Computed values

compound, system, method, remark, result
the reaction BC* → B* + C* on Rh(111), -, r2SCAN+rVV10//rev-vdW-DF2, the same calculation in rev-vdW-DF2 missed its lab check; the slab's lower magnetic state isn't used, activation energy from the adsorbed reactant 0.82 eV
CH₂CH₂OH(ads) → CH₂CHOH(ads) + H(ads) on the Co(0001) surface, -, RPBE//rev-vdW-DF2, -, activation energy from the adsorbed reactant 0.58 eV
I transfer from adsorbed SiH₂I to the Mo/Si-terminated tetragonal MoSi₂(110) surface to give SiH₂* and I*, -, rev-vdW-DF2, this method missed its lab check, activation energy from the adsorbed reactant 0.28 eV
reaction Al(C2H5)2(acac)* → Al(C2H5)(acac)* + C2H5* on Al/Ir-terminated IrAl(110), acac: acetylacetonate, r2SCAN+rVV10//rev-vdW-DF2, the same calculation in rev-vdW-DF2 missed its lab check; a bond is so stretched that an adsorbate may be little more than its pieces, activation energy from the adsorbed reactant 0.32 eV
*MoOCl → *MoCl + *O on Mo(110) predosed with oxygen to 10.7 atoms nm⁻², slab area 1.12 × 10⁻¹⁴ cm² per cell, r2SCAN+rVV10//rev-vdW-DF2, "the same calculation in rev-vdW-DF2 missed its lab check on clean surfaces' barriers; the layer rearranges into a higher form than its reference, and a lower one may exist; the layer has a lower arrangement that the search missed; the barrier may be too high, as the path starts above the reactants' lowest state; the saddle has no imaginary mode on a rigid slab", activation energy from the adsorbed reactant 1.30 eV
reaction TaHCp2* → TaCp2* + H* on Si-terminated TaSi2(10-12), -, RPBE//rev-vdW-DF2, "the barrier may be too low, as DFT didn't follow the whole path; the barrier may be far too high, as the path may not begin at the reactant's lowest pose", activation energy from the adsorbed reactant 1.35 eV
splitting of CH₂CH* into co-products CH₂* and CH* on the (101̄1) face of ruthenium, -, rev-vdW-DF2, this method missed its lab check, activation energy from the adsorbed reactant 0.75 eV
decomposition of surface-bound Ta(CH₂) to Ta* and CH₂* on Al-terminated Al₃Ta (110), -, r2SCAN+rVV10//rev-vdW-DF2, the same calculation in rev-vdW-DF2 missed its lab check; the saddle has no imaginary mode on a rigid slab, activation energy from the adsorbed reactant 1.55 eV
dissociation of adsorbed CH₃N(CH)CH₂CH₂N(CH₃)CH₃ into adsorbed CH₃N(CH)CH₂CH₂N(CH₂)CH₃ and H on the Al/Co-terminated CoAl(110) surface, -, r2SCAN+rVV10//rev-vdW-DF2, the same calculation in rev-vdW-DF2 missed its lab check; the slab's lower magnetic state isn't used, activation energy from the adsorbed reactant 0.71 eV
CH₃CN(ads) → CH₂CN(ads) + H(ads) on the Cu(111) surface, -, optB88-vdW//rev-vdW-DF2, the same calculation in rev-vdW-DF2 missed its lab check, "activation energy from the adsorbed reactant 1.34 eV; apparent activation barrier, referenced to the gas-phase reactant 0.84 eV"
reaction Ni(acac)2* → Ni(acac)* + acac* on Al/Ni-terminated NiAl(110) precovered with 1.8 acac per nm², "1.64 nm² cell, acac: acetylacetonate", r2SCAN+rVV10//rev-vdW-DF2, the same calculation in rev-vdW-DF2 missed its lab check on clean surfaces' barriers; DFT didn't follow the whole path, "activation energy from the adsorbed reactant 1.13 eV; apparent activation barrier, referenced to the gas-phase reactant -1.04 eV"
surface decomposition of SiH₃F* to SiH₃* + F* on the Si termination of Mo₅Si₃(110), -, r2SCAN+rVV10//rev-vdW-DF2, the same calculation in rev-vdW-DF2 missed its lab check; it probably has a faster way to split, "activation energy from the adsorbed reactant 1.32 eV; apparent activation barrier, referenced to the gas-phase reactant -0.09 eV"
surface decomposition of AlH(CH₃)Cl* to AlH(CH₃)* + Cl* on the Al termination of Al₃Ti(110), -, rev-vdW-DF2, this method missed its lab check; the top lies below the separated reactants or products, "activation energy from the adsorbed reactant 0.21 eV; apparent activation barrier, referenced to the gas-phase reactant -1.58 eV"
the reaction (Cp)* → cyclo[CCHCHCHCH]* + H* on Ni/Si-terminated NiSi(010) (axes b < a < c), -, rev-vdW-DF2, this method missed its lab check; a much lower path may exist, activation energy from the adsorbed reactant 1.56 eV
surface decomposition of AlH₂(CH₃)* to AlH(CH₃)* + H* on the Al termination of RuAl(100), -, rev-vdW-DF2, this method missed its lab check; the saddle has no imaginary mode on a rigid slab, "activation energy from the adsorbed reactant 1.15 eV; apparent activation barrier, referenced to the gas-phase reactant -1.27 eV"
"SiClF_ad → SiCl_ad + F_ad on δ-Ni₂Si (100) (Ni-terminated, axes b < a < c)", -, optB88-vdW//rev-vdW-DF2, the same calculation in rev-vdW-DF2 missed its lab check, activation energy from the adsorbed reactant 1.00 eV